DFT results

S2Se4Sn3 (C2/m), 2D form, 2L by LDA => valence band maximum below the vacuum level 6.2 eV